NaTl2CrCl6 (10-10) surface (P-3m1), d_slab = 17.9 Å by r²SCAN+rVV10 => electron affinity 4.16 eV
ZnSe (11-20) surface (R3m), d_slab = 6.0 Å by HSE06 => electron affinity 3.22 eV; vs measured: ZnSe (F-43m): electron affinity 3.9 eV
WTiSiC3 (11-20) surface (P3m1), d_slab = 4.7 Å by r²SCAN+SOC => electron affinity 4.32 eV
Tl2HgSnTe4 (100) surface (I-42m), d_slab = 4.2 Å by optB88-vdW => electron affinity 4.60 eV
Al2PN (010) surface (Cm), d_slab = 10.4 Å by HSE06@PBE => electron affinity 2.83 eV
Pr2NBi (100) surface (P4/nmm), d_slab = 4.6 Å by EV93 => electron affinity 2.26 eV
Rb2K2BeAs2 (R-3m), (11-20) surface, 8.5 Å film by PBEsol => electron affinity 2.45 eV
Sr2CdTeO6 (010) surface (C2/m), d_slab = 5.7 Å by HSEsol => electron affinity 4.14 eV
MgZnSi2O6 (110) surface (C2/c), d_slab = 12.9 Å by r2SCAN => electron affinity 3.26 eV
CaBiO2Cl (110) surface (P21/m), d_slab = 10.2 Å by sX-LDA => electron affinity 3.11 eV
CsThS2F (100) surface (P21/m), d_slab = 7.9 Å by SOGGA => electron affinity 2.12 eV
TiSn4S5Se5, neutral S-on-Se antisite defect (site 5 of 5) in a sheet, supercell size: 30 atoms by r2SCAN (remark: doubtful) => electron affinity 5.74 eV